Simulation summary

- SrMg2Al2N4 (space group P4/m), (120) surface: DFT-r2SCAN valence band maximum below the vacuum level 2.69 eV
- wurtzite BP (space group P63mc), (10-10) surface: DFT-r2SCAN valence band maximum below the vacuum level 5.05 eV